First-principles data

crystal  symmetry  system  functional  remark  E_f [eV]
monoclinic LaAlTa2O8  Cm  neutral Al-on-Ta antisite (site 2 of 2), 24 atoms per supercell, pure elements as reference  PBEsol  doubtful  4.96
Cd2BiAsO6  Cmc21  neutral O vacancy (site 2 of 4), 40-atom cell, from the pure elements  r2SCAN  -  2.40